{"formula": "wet-etch step in which HF and H3O⁺ in water jointly break the V-O bond of the V2O5 cluster model VO(OH)2-OVO(OH)2", "case": "pathway with the new ligand coordinating to the metal first, 3 additional explicit waters, preformed etchant complex at 1 mol/L", "xc": "ωB97M-V/SMD//B3LYP-D4", "remark": "this method missed its lab check; the metal has fewer neighbors than in many solids, so may react far more easily than its film; the metal may hold too few waters; ωB97M-V's barriers on metals are below measured ones; forms with a further bridge, which can be much lower, were left out", "gas-phase electronic energy term in the Gibbs free energy barrier ΔG‡ at 25 °C [kJ mol⁻¹]": -84.4, "continuum solvation contribution to ΔG‡ at 25 °C [kJ mol⁻¹]": 55.3, "vibrational zero-point term in the activation Gibbs energy at T = 25 °C [kJ mol⁻¹]": 11.4, "thermal enthalpy part of the Gibbs energy barrier at 25 °C [kJ mol⁻¹]": -2.3}
{"formula": "an O vacancy with added N near the interface of amorphous SiO2 on amorphous InGaZnO4 (model 2)", "case": "2.3 Å into the amorphous InGaZnO4 from interface 1", "xc": "r2SCAN meta-GGA", "remark": "one site in one model; one charge is only metastable; the glass itself may hold the carrier; a nearby site is lower; a lower state of another sort isn't counted; includes a wider rearrangement of the stack; an unsure charge correction; the same calculation in HSE06 missed its lab check", "defect level (+4/+3) above E_V of a-InGaZnO4 [eV]": 1.55}